NaSn3 [Pm-3m], uniaxial [001] strain of -2.4% | DFT (PBEsol) (remark: without LO-TO splitting) | top optical phonon: 174 cm⁻¹